Computed values

HSE06-D3(BJ)//r2SCAN+rVV10 with a ωB97M-V cluster correction gives the reaction O-Ti(OMe)3* + H2O → O-Ti(OH)(OMe)2* + MeOH (co-reactant's ligand exchange; following O-H* + Ti(OMe)4 → O-Ti(OMe)3* + MeOH; the grafted Ti is bonded to one O and one OH of the surface) on α-cristobalite SiO2(101) at a hydroxyl coverage of 4.9 nm⁻² (one OH per silanol Si) (1.63 nm² supercell) (remark: r2SCAN+rVV10 missed its lab check on barriers) an activation energy E_a measured from the adsorbed state of 0.47 eV, a transition-state energy relative to the separated reactants of -0.27 eV, a transition-state energy relative to the adsorbed products of 0.32 eV and a maximum rise in energy from any state to a later one on the full reaction and desorption profile of 0.86 eV.